hybrid DFT (HSE06) gives Mn at the Al position (Mn_Al) in aluminum nitride (AlN) (minimum-energy configuration at every charge state) (remark: not checked against measurements) a P_min (q = 0), lowest principal value of the elastic dipole tensor Pij (P > 0 for expansion) of -0.4 eV, a P2 (q = 0), elastic dipole tensor eigenvalue with P1 ≤ P2 ≤ P3 (positive for expansion) of 6.2 eV and a largest eigenvalue of the defect force-dipole tensor at charge 0 (positive when the defect expands the lattice) of 6.2 eV.

DD-r²SCAN gives a pair made of a missing N atom and Li at the Ga position (v_N–Li_Ga) in gallium nitride (GaN) (minimum-energy configuration at every charge state) (remark: not checked against measurements) an algebraically smallest eigenvalue of Pij, the elastic dipole tensor, in the +1 charge state with EF at the valence-band edge (positive if the crystal expands) of 7.7 eV, a median eigenvalue of Pij for q = +1 and EF = Ev (positive = lattice expansion) of 11.3 eV and an elastic dipole tensor, max. principal value (q = +1, EF at VBM, > 0 for expansion) of 12.7 eV.

DD-r²SCAN predicts that B at the Hf position (B_Hf) in baddeleyite-type hafnium oxide (minimum-energy configuration at every charge state) (remark: not checked against measurements) has an algebraically smallest eigenvalue of Pij, the elastic dipole tensor, in the -1 charge state with EF at the valence-band edge (positive if the crystal expands) of -5.3 eV, a median eigenvalue of Pij for q = -1 and EF = Ev (positive = lattice expansion) of 3.0 eV and an elastic dipole tensor, max. principal value (q = -1, EF at VBM, > 0 for expansion) of 8.5 eV.

hybrid DFT (HSE06) gives Cd at the Al position (Cd_Al) in sapphire (alumina) (minimum-energy configuration at every charge state) (remark: the supercell may bias an open shell's anisotropy; not checked against measurements) an algebraically smallest eigenvalue of Pij, the elastic dipole tensor, in the +1 charge state with EF at the valence-band edge (positive if the crystal expands) of 14.9 eV, a median eigenvalue of Pij for q = +1 and EF = Ev (positive = lattice expansion) of 14.9 eV and an elastic dipole tensor, max. principal value (q = +1, EF at VBM, > 0 for expansion) of 20.6 eV.

hybrid DFT (HSE06) gives Sc on C's site in C (Fd-3m) (in its lowest form at each charge) (remark: the spin is unsure) an algebraically smallest eigenvalue of Pij, the elastic dipole tensor, in the +1 charge state with EF at the valence-band edge (positive if the crystal expands) of 25.4 eV, a median eigenvalue of Pij for q = +1 and EF = Ev (positive = lattice expansion) of 33.2 eV and an elastic dipole tensor, max. principal value (q = +1, EF at VBM, > 0 for expansion) of 52.6 eV.

DFT (r2SCAN) predicts that a pair made of interstitial O and B at the Si position (O_i–B_Si) in 4H-silicon carbide (minimum-energy configuration at every charge state) (remark: not checked against measurements) has a P_min (q = 0), lowest principal value of the elastic dipole tensor Pij (P > 0 for expansion) of -3.6 eV, a P2 (q = 0), elastic dipole tensor eigenvalue with P1 ≤ P2 ≤ P3 (positive for expansion) of 8.4 eV and a largest eigenvalue of the defect force-dipole tensor at charge 0 (positive when the defect expands the lattice) of 19.4 eV.

hybrid DFT (HSE06) predicts that a pair made of a missing N atom and O at the N position (v_N–O_N) in β-silicon nitride (P6_3/m) (minimum-energy configuration at every charge state) (remark: the supercell may bias an open shell's anisotropy; not checked against measurements) has an algebraically smallest eigenvalue of Pij, the elastic dipole tensor, in the -1 charge state with EF at the valence-band edge (positive if the crystal expands) of -10.9 eV, a median eigenvalue of Pij for q = -1 and EF = Ev (positive = lattice expansion) of 1.5 eV and an elastic dipole tensor, max. principal value (q = -1, EF at VBM, > 0 for expansion) of 11.9 eV.

hybrid DFT (HSE06) gives a pair made of C at the O position and Al at the Hf position (C_O–Al_Hf) in HZO (HfZrO4) (Pc) (chemically ordered alloy, most stable configuration at every charge state) (remark: the pair may not be bound; not checked against measurements) an algebraically smallest eigenvalue of Pij, the elastic dipole tensor, in the -3 charge state with EF at the valence-band edge (positive if the crystal expands) of 2.3 eV, a median eigenvalue of Pij for q = -3 and EF = Ev (positive = lattice expansion) of 10.4 eV and an elastic dipole tensor, max. principal value (q = -3, EF at VBM, > 0 for expansion) of 19.1 eV.

DFT (r2SCAN) predicts that an As-vacancy complex (v_Si–As_Si) in silicon (Si) (lowest-energy structure on the migration pathway) (remark: a rival form or path lies close; this method missed its lab check) has a P_min (q = 0), lowest principal value of the elastic dipole tensor Pij (P > 0 for expansion) of -20.7 eV, a P2 (q = 0), elastic dipole tensor eigenvalue with P1 ≤ P2 ≤ P3 (positive for expansion) of -4.8 eV and a largest eigenvalue of the defect force-dipole tensor at charge 0 (positive when the defect expands the lattice) of 0.9 eV.

DFT (PBEsol) gives a substitutional Re impurity (Re_Ti) in α-titanium (remark: this method missed its lab check) a lowest eigenvalue of the elastic dipole tensor (positive for lattice expansion) of -10.0 eV, a P2, elastic dipole tensor eigenvalue with P1 ≤ P2 ≤ P3 (positive for expansion) of -3.9 eV and a largest eigenvalue of the defect force-dipole tensor (positive when the defect expands the lattice) of 5.2 eV.

DFT (PBEsol) predicts that a pair made of a missing Ga atom and Si at the Ga position (v_Ga–Si_Ga) in monoclinic gallium oxide (lowest-energy structure on the migration pathway) (remark: depends on the cell's size; a rival form or path lies close; not checked against measurements) has an algebraically smallest eigenvalue of Pij, the elastic dipole tensor, in the -2 charge state with EF at the valence-band edge (positive if the crystal expands) of -19.4 eV, a median eigenvalue of Pij for q = -2 and EF = Ev (positive = lattice expansion) of -0.4 eV and an elastic dipole tensor, max. principal value (q = -2, EF at VBM, > 0 for expansion) of 2.8 eV.

hybrid DFT (HSE06) gives a pair made of Mg at the In position and F at the O position (Mg_In–F_O) in c-indium oxide (minimum-energy configuration at every charge state) (remark: not checked against measurements) a P_min (q = 0), lowest principal value of the elastic dipole tensor Pij (P > 0 for expansion) of -4.3 eV, a P2 (q = 0), elastic dipole tensor eigenvalue with P1 ≤ P2 ≤ P3 (positive for expansion) of -3.2 eV and a largest eigenvalue of the defect force-dipole tensor at charge 0 (positive when the defect expands the lattice) of -2.6 eV.